compound; symmetry; case; theory; remark; top zone-centre optical mode [cm⁻¹]
AgScSe2; R3m; +3% strain along [0001], no Poisson relaxation; PBEsol; without LO-TO splitting; 271
ZrBaS3; Cmmm; -; PBEsol; without LO-TO splitting; 386
AuTiZr; Imma; -; PBEsol; without LO-TO splitting; 294
Ag2SiSe3; Imm2; -; SevenNet-l3i5 (machine-learned potential); without LO-TO splitting; 439
ZrHf2SSe5; Cm; (001) biaxial strain, ε = -1%; rVV10; without LO-TO splitting; 284
Rb3BrI2; P-3m1; -; r²SCAN; without LO-TO splitting; 99
MoKCl6; R-3; -; PBEsol; without LO-TO splitting; 359
InB3PSb3; Pmm2; -; PET-OMat-S (machine-learned potential); without LO-TO splitting; 653